With binary-encounter-Bethe (BEB) theory on G0W0 levels//ωB97X-D3(BJ), we obtain for gaseous Ta(NEt2)2 (name: bis(diethylamido)tantalum) (remark: not checked against measurements) an ionization rate constant K_iz for Maxwellian electrons at T_e = 2 eV of 4.7e-15 m³/s, an ionization rate constant K_iz for Maxwellian electrons at T_e = 3 eV of 1.9e-14 m³/s, an ionization rate constant K_iz for Maxwellian electrons at T_e = 5 eV of 7.9e-14 m³/s and an ionization rate constant K_iz for Maxwellian electrons at T_e = 10 eV of 3.1e-13 m³/s.
With r2SCAN+rVV10, we obtain for the band of the C-H stretch of CH bonded to two C and Ru (the lower in wavenumber of 2 such; 2 modes per cell) at the reacting site after the step Ru(chd)(CO)3 → Ru(chd)(CO)2* + CO (chd = 1,3-cyclohexadiene) on β-Si3N4(0001) with 6.0 NH2 and 6.0 NH per nm² (1.5 nm² cell) (remark: not checked against measurements; the product may have lower forms) an infrared intensity per cell for polarization perpendicular to the surface of 0.5 km/mol.
Calculations on a cobalt interstitial defect in zinc-blende CSi (q = +1, S = 2/2, without phonon–carrier scattering, n_def = 1×10²⁰ cm⁻³) with r2SCAN + T-matrix and Boltzmann transport (remark: this method missed its lab check on dopants that give free carriers; the defect's scattering is probably a little low; leaves out scattering by the defect's spin or reorientation; may not be converged in the phonon mesh) yield a LTC at 300 K with a 20 nm boundary MFP of 28.8 W/m·K, a LTC at 300 K with a 100 nm boundary MFP of 60.0 W/m·K and a LTC at 300 K with a 1000 nm boundary MFP of 94.2 W/m·K.
Calculations on Mg on Zr's site next to Nb on Zr's site in monoclinic ZrO2 (P21/c) (charge -2, spin 1/2, about C1 symmetry, nucleus: O with 3 Zr at 2.13 to 2.27 Å and 1 Nb at 2.19 Å, 2.19 Å from the atom with the most spin) with HSE06 hybrid DFT (remark: the sign means little, as η is near 1) yield a ¹⁷O nuclear quadrupole coupling e²Qq/h of 1.04 MHz and an electric field gradient asymmetry parameter of 0.94.
Calculations on one impact of a neutral 35 eV Ar atom on Mo(110)(2×1)-O at half-monolayer coverage, threefold-hollow sites (0° incidence, aimed 0.1 Å from the midpoint of the widest opening between the uppermost atoms, line of flight 1.57 Å from a Mo atom lying 0.1 Å beneath the top and 1.60 Å from another Mo atom lying 0.1 Å beneath the top, T_slab = 0 K, depths below the topmost host atom (negative above)) with r2SCAN molecular dynamics (remark: one trajectory, not a mean) yield a depth of the projectile at t = 36.5 fs of 0.02 Å, a depth of the projectile at t = 51.4 fs of 0.64 Å, a depth of the projectile at t = 74.4 fs of 0.11 Å, a depth of the projectile at t = 104.3 fs of -1.10 Å, a depth of the projectile at t = 132.5 fs of -2.38 Å and a depth of the projectile at t = 159.8 fs of -3.65 Å.
With r2SCAN meta-GGA, we obtain for Nb on Hf's site next to Y on Hf's site in monoclinic HfO2 (P21/c) (charge 0) (remark: such values missed their lab check) a ΔE_B(O 1s) w.r.t. perfect bulk (initial-state approx., 1 atom, 0.6 Å from defect center) of 0.43 eV, an initial-state O 1s core-level binding-energy shift relative to the perfect crystal (single atom 2.4 Å from the defect center, lower value of the 2 inequivalent sites at that distance) of -0.30 eV, an O 1s BE shift vs. defect-free bulk in the initial-state approximation (single atom 2.4 Å from the defect centre, higher-valued of 2 environments at this distance) of 0.32 eV, a ΔE_B(O 1s) w.r.t. perfect bulk (initial-state approx., 1 atom, 2.5 Å from defect center) of -0.32 eV, a ΔE_B(O 1s) w.r.t. perfect bulk (initial-state approx., 1 atom, 2.8 Å from defect center) of 0.69 eV and a ΔE_B(O 1s) w.r.t. perfect bulk (initial-state approx., 1 atom, 2.9 Å from defect center) of 0.09 eV.
With ωB97M-V//r2SCAN+rVV10, we obtain for the reaction Zr* + 4 F* + 2 CH3OH(g) → Zr vacancy + ZrF2(OCH3)2(g) + 2 HF(g) at a top Zr atom (originally bonded to 6 F) on a-ZrF4 (simulation cell with a 1.39 nm² cross-section parallel to the surface) (remark: r2SCAN+rVV10 missed its lab check on which materials etch; one site of one small amorphous model) an overall reaction energy per removed atom of 3.76 eV.
With HSE06-D3(BJ)//r2SCAN+rVV10, we obtain for the etch step (*Si)(*SiH)2SiBr + H2O(g) → (*Si)(*SiH)SiBr(OH) + *SiH2 (H2O breaking the Si-Si chain bond) on Si(110), with one H on each top Si atom (1.25 nm² cell) (remark: its k-points omit Γ, so the gap may be too wide) a calculated electronic band gap of the thin slab prior to the step, with surface states included of 2.51 eV, a highest occupied level of the slab relative to the vacuum level before reaction of -5.71 eV, an E_LUMO − E_vac of the slab before reaction of -3.20 eV, a calculated electronic gap of the thin slab model at the TS geometry, counting surface states of 2.40 eV and a calculated gap between the highest occupied and lowest unoccupied levels of the thin slab with adsorbed products, including surface states of 2.47 eV.
Calculations on the reaction NiCp(NO)(g) + 1/2 (CH3)3CNH2(g) → Ni(s) + 9/4 C2H4(g) + 3/2 HCN(g) + CO(g) with RPBE//rev-vdW-DF2 (remark: this method missed its lab check, putting depositions too far uphill) yield a ΔE_elec of reaction of 1.72 eV, a reaction free energy at 200 °C with each gas at 1 bar of -1.16 eV, a reaction free energy at 300 °C with each gas at 1 bar of -1.70 eV and a reaction free energy at 400 °C with each gas at 1 bar of -2.23 eV.
With PBEsol on HSE06 geometries, we obtain for a rhenium atom occupying a gallium lattice site in GaInO4Zn (P2/m, No. 10) (Ga and Zn ordered in rows, charge +1, spin 3/2, about C1 symmetry, nucleus: Ga with 4 O at 1.88 to 1.92 Å, 3.18 Å from the atom with the most spin) a nuclear quadrupole coupling constant (NQCC) of gallium-69 of -11.2 MHz and an integrated spin magnetization in the atom's Voronoi volume of 0.018 electrons.
Calculations on the first transition state in the aqueous cleavage of the Si-O bond of SiF3-OSn(OH)3 (a cluster model of a silicate of Sn) by HF with H3O⁺ (3 further explicit waters, etchant at 1 mol/L, its parts already together, associative path; at this point: Si-F forms and H transfer) with B3LYP-D4/C-PCM yield a Si(central)–O(leaving) bond length of 1.582 Å, an imag. freq. (abs. value) of 287 1/cm, a Si-F distance (forming bond) of 2.267 Å and an angle between the incoming and leaving groups at the reaction center of 85 °.
With ωB97X-D3(BJ), we obtain for the transition state of the gas-phase ligand exchange MoH(O)2Br + AlH3 → MoH2(O)2 + AlH2Br (singlet path, step 1 of 2) a Mo–Br distance (bond broken in the reaction) of 2.43 Å, a MBO(Mo–Br) for the bond broken during the reaction of 1.04, an Al–H distance (bond broken in the reaction) of 1.97 Å, a MBO(Al–H) for the bond broken during the reaction of 0.28, a separation of the molybdenum and hydrogen atoms between which the reaction forms a bond of 1.81 Å and a Mayer bond order (MBO) of the Mo–H bond created during the reaction of 0.65.
Calculations on an O atom (bonded to 3 Ga at 1.88 to 1.94 Å) (the lower in coupling of 2 such) in a-Ga2O3 (quenched structure 7, no defects) with r2SCAN with semicore states (remark: such values missed their lab check; a learned potential made the glass) yield an oxygen-17 quadrupolar coupling C_Q of 6.05 MHz.
With HSE06//r2SCAN+rVV10, we obtain for diamond(111), with one H on each top C atom, after replacing 1.1 H per nm² by Cl (simulation cell with a 0.88 nm² cross-section parallel to the surface) (remark: r2SCAN+rVV10 missed its lab check on level shifts) a valence-band maximum (VBM) of the upper half-slab on the absolute vacuum scale of -4.71 eV and a lowest empty level of the top half of the slab, measured from vacuum of -0.72 eV.
With RPBE, we obtain for Pt at the Mo/TiN coincidence phase boundary, (110) plane of Mo against the Ti-terminated (111) plane of TiN (interfacial solute density of one atom per 0.98 nm², 14:13 surface cells in coincidence at 0.8°, TiN side strained by 0.2% and -2.7%) (remark: the same calculation in r2SCAN missed its lab check; an idealized interface, with no sites tried inside the TiN) a Rice-Wang change in work of separation per solute atom, solute on the Mo fracture surface (negative if embrittling) of -0.32 eV.
Calculations on substitutional sulfur paired with substitutional carbon in Ge (at the measured lattice, charge +1, spin 1/2, about C3v symmetry, nucleus: S with 3 Ge at 2.40 Å, part of the defect, 3.29 Å from the atom with the most spin) with PBEsol on HSE06 geometries yield a C_Q(³³S) of 23.6 MHz and an integrated spin magnetization in the atom's Voronoi volume of 0.015 electrons.
With PBEsol on HSE06 geometries, we obtain for a tin atom occupying a silicon lattice site paired with a hafnium atom occupying a silicon lattice site in quartz (O2Si) (P3221, No. 154) (charge +1, spin 1/2, about C1 symmetry, nucleus: O with 1 Si at 1.61 Å and 1 Hf at 1.89 Å, 2.54 Å from the atom with the most spin) a ¹⁷O isotropic hyperfine coupling constant of -4.24 MHz, an anisotropic part b of the ¹⁷O hyperfine interaction (A∥ = a_iso + 2b) of -12.3 MHz, a ¹⁷O nuclear quadrupole coupling e²Qq/h of -2.28 MHz and an integrated spin magnetization in the atom's Voronoi volume of 0.075 electrons.
Calculations on the attack of HF and H3O⁺ on the Si-O bond of the phosphosilicate-glass model cluster Si(OH)3-OPO(OH)2 in water, cleaving that bond (microsolvated by 3 additional H2O, c(preassociated etchant) = 1 mol/L, associative path) with ωB97M-V/SMD//B3LYP-D4 (remark: this method missed its lab check) yield a ΔG of the second intermediate vs. separated reactants (adduct, 25 °C) of -16.1 kJ/mol.
Calculations on Na on Zn's site at the Te core of the 30° Shockley partial in ZnTe (F-43m) (Burgers vector 1/6⟨112⟩, line along ⟨110⟩, glide plane (111), lowest core structure found, one defect per 17.3 Å of line) with HSE06 on r2SCAN geometries (remark: the same calculation in r2SCAN missed its lab check in Si; the core shifts or is rebuilt, so it depends on the defects' spacing; includes the potential of a charged line, which depends on the cell) yield a binding energy to the dislocation (positive = attractive) at a Fermi level 0.5 eV above the VBM of 1.59 eV and a binding energy to the dislocation (positive = attractive) at a Fermi level 2.08 eV above the VBM of 0.23 eV.
Calculations on a selenium atom occupying an antimony lattice site in AlGaSb2 (P-4m2, No. 115) (alloy with ordered site occupancies) with DD-RSH-CAM (remark: this method missed its lab check) yield a maximum stable charge state, q_max of 1 e and a lowest stable charge state of 0.00 e.
With r2SCAN ΔSCF on HSE06 geometries, we obtain for an O atom (bonded to 1 Si at 1.59 Å and 1 Hf at 2.08 Å with an angle of 143°; 3.4 Å from the defect's centre; 1.0 Å into the amorphous HfO2 from the interface) at a Si dangling bond (backed by two Si and one O) with P in place of the Si (charge -2; 0.4 Å into the Si from the interface) in a stack of HfO2 film on the Si(001) substrate (remark: atoms' shifts narrowly missed their lab check; one small model of the interface; includes a wider rearrangement of the stack) a defect-induced shift in the O 1s binding energy of the same atom of -1.94 eV.
Calculations on an O atom (bonded to 4 Hf at 2.01 to 2.80 Å; 2.6 Å into the amorphous HfO2 from the interface) in a stack of amorphous HfO2 film on amorphous InGaZn4O7 with PBEsol ΔSCF on HSE06 geometries (remark: atoms' shifts narrowly missed their lab check; one small model of the interface) yield a ΔBE(O 1s) vs. the amorphous HfO2 interior mean of -0.25 eV, an O 1s XPS shift (initial-state part, referenced to the average peak position inside the amorphous HfO2 film) of -0.13 eV and an O 1s final-state shift vs. the mean BE inside the a-HfO2 layer of -0.12 eV.
With DD-r2SCAN, we obtain for a silicon atom occupying an aluminum lattice site paired with a nitrogen atom occupying an oxygen lattice site in rhombohedral AlLaO3 (R-3c, No. 167) (most stable configuration of each charge state) (remark: rough, as the host's stress is far from linear; not checked against measurements) a min eig(P_ij), elastic dipole tensor, q = +4, E_F − E_VBM = 0 (positive for expansion) of 8.0 eV, an intermediate principal component of the defect elastic dipole in charge state +4, Fermi energy at the valence-band maximum, positive for a defect that expands the host of 16.3 eV and a highest principal component of the elastic dipole tensor, P_max (charge state +4, Fermi level at the valence band maximum, positive for expansion of the host) of 34.4 eV.
With DD-PBE0, we obtain for Cl on O's site in amorphous In-Zn oxide (In:Zn = 1:2) (at an O site originally bonded to Zn at 1.96 Å, Zn at 2.03 Å, In at 2.06 Å, In at 2.46 Å, Fermi level at the conduction band minimum, against ½Cl2 and ½O2) (remark: a learned potential made the glass; not checked against measurements; one site in one model; includes a lasting rearrangement of the glass) a defect formation energy E^f[X^q] for q = +1 of 1.18 eV.